{"formula": "excess oxygen atom in a-Ru50Ti50", "case": "in one cell, at the highest saddle of the easiest endless path, with nearby atoms Ti 1.91, Ti 1.96, Ti 2.04, Ru 2.13 Å away", "xc": "r2SCAN meta-GGA", "remark": "a learned potential made the glass; no mode is imaginary here, as the unstable one also moves the host", "frequency of the lowest of three localized O vibrations with the host held fixed [1/cm]": 245, "O vibrational frequency (host atoms fixed, middle of three modes) [1/cm]": 395, "oxygen vibrational wavenumber in the fixed host (highest of three modes) [1/cm]": 550}
{"formula": "transition state for O diffusion into Pd(111)", "case": "most weakly held atom of an adsorbed O layer, 10.1 atoms per nm² (6 per cell), remainder left on the surface, between the shallow (≤ 2.15 Å) and deeper (2.15–4.3 Å) minima, both lowest-energy sites", "xc": "rev-vdW-DF2", "remark": "the saddle leads to a state with another adatom moved", "wavenumber ν̃ of the lower of two localised O modes across the path in a static lattice [1/cm]": 478, "O local vibrational mode (LVM) frequency, higher of two normal to the migration path, host frozen [1/cm]": 611}
{"formula": "an extra O atom in amorphous WN", "case": "in one cell, at the most stable site, with nearby atoms W 2.05, W 2.05, W 2.15, W 2.21 Å away", "xc": "r2SCAN meta-GGA", "remark": "a learned potential made the glass", "frequency of the lowest of three localized O vibrations with the host held fixed [1/cm]": 323, "O vibrational frequency (host atoms fixed, middle of three modes) [1/cm]": 498, "oxygen vibrational wavenumber in the fixed host (highest of three modes) [1/cm]": 606}
{"formula": "interstitial oxygen just below the Al/Ru-terminated (110) surface of RuAl", "case": "oxygen overlayer of 5.3 atoms/nm² (4 per cell), most loosely bound atom at its most stable interstitial site 2.15–4.3 Å deep, others left adsorbed", "xc": "rev-vdW-DF2", "frequency ν of the softest of the three localized O modes with the host held fixed [1/cm]": 365, "middle of the three vibrational frequencies of O (host atoms fixed) [1/cm]": 447, "ν_max(O) (highest of 3 modes, fixed host) [1/cm]": 598}
{"formula": "interstitial oxygen just below the Ni/Si-terminated (010) surface of NiSi", "case": "axis order b < a < c, 1.7 nm⁻² of O, most stable site (depth ≤ 2.15 Å)", "xc": "rev-vdW-DF2", "frequency ν of the softest of the three localized O modes with the host held fixed [1/cm]": 368, "middle of the three vibrational frequencies of O (host atoms fixed) [1/cm]": 405, "ν_max(O) (highest of 3 modes, fixed host) [1/cm]": 514}
{"formula": "O adsorbed on Sc-terminated ScSi(010)", "case": "axes c < a < b, the most weakly bound atom of an adsorbed layer of 10.3 O atoms/nm² (6 per cell), with the others left on the surface, most stable site", "xc": "rev-vdW-DF2", "remark": "metastable, as a structure with a displaced host atom lies lower", "frequency ν of the softest of the three localized O modes with the host held fixed [1/cm]": 187, "middle of the three vibrational frequencies of O (host atoms fixed) [1/cm]": 494, "ν_max(O) (highest of 3 modes, fixed host) [1/cm]": 521}